| Crystal | Symmetry | System | observed | Functional | Result |
|---|---|---|---|---|---|
| SrMgSe2 | P4/mmm | (110) surface, 14.8 Å film | - | HSE06@PBE | calculated smallest direct gap 1.844 eV |
| Cd10SeSTe8 | Pm | - | - | PBE+D4 | hole mass (harmonic mean over directions) 0.135 m_e; energy of mixing from Cd5STe4 and Cd5SeTe4 in the Cm structure -0.579 meV/atom |
| InAg(11-20) slab | P-6m2 | thickness t = 4.9 Å | - | DFT (PBE) | surface energy 0.53 J/m² |
| InGaPAs | R3m | (11-20) surface, 10.3 Å film | - | PBE+D4 | calculated smallest direct gap 0.948 eV |
| Ti2PbSrO6 | Pmm2 | - | Pb0.5Sr0.5TiO3 (alloy): optical gap = 3.55 eV (film) | PW91 | calculated widest gap near the Fermi level 2.263 eV; calculated gap between filled and empty levels 2.263 eV |
| SnNbS3Se | P3m1 | - | - | r2SCAN+rVV10 | density of states within about 0.4 eV of the Fermi level 0.303 states/eV per atom |
| reidite (zirconium silicate) | I4_1/a | neutral Si vacancy, 24-atom host supercell | - | DFT (PBE) | net spin moment of the cell 4 μB |
| MoWSe2Te2 | P-6m2 | with -0.75% equibiaxial strain parallel to (0001) in the ordered crystal's frame | - | rev-vdW-DF2 | calculated widest gap near the Fermi level 0.575 eV; calculated gap between filled and empty levels 0.575 eV |
| LaLu | P-6m2 | - | - | revPBE+D3(BJ) | density of states within about 0.2 eV of the Fermi level 1.743 states/eV per atom; mean Fermi velocity 2.773 10⁵ m/s |
| cubic tungsten(VI) oxide | - | neutral H at an interstitial site, 32-atom host supercell | - | DFT (r2SCAN) | net spin moment of the cell 1 μB; largest spin moment on one atom 0.384 μB |
| MoPt2-type Pt2V(001) slab | - | thickness t = 12.6 Å | - | DFT (PBE) | mean distance to the nearest neighbour 2.703 Å; distance between the film's outermost nuclei 11.07 Å; shortest distance between two atoms 2.691 Å |
| NiCo2Si6 | I4/mmm | - | - | DFT (PBE) | volume 12.9 Å³ per atom |